Within DFT-r2SCAN, an In atom (bonded to 5 O; 3.84 Å from the defect) at an O vacancy holding one H (charge -1; as H on metal; the missing O was bonded to 2 In and 1 Ga; nearest metals In at 1.6 Å, Ga at 1.8 Å, In at 2.2 Å, In at 3.5 Å and In at 3.5 Å) in amorphous In-Ga oxide (In:Ga = 2:1) (remark: such values missed their lab check, which had only other elements; a learned potential made the glass; it may ionize in a larger cell; metals trap two of the electrons, and in HSE06 such forms are almost never as stable as charge +1) is found to have an indium-115 quadrupolar coupling C_Q of 182 MHz and an asymmetry parameter η of the electric field gradient tensor of 0.42.